DFT results

r²SCAN run on LaZn₂SbAs (No. 129) finished: volume = 22.7 Å³ per atom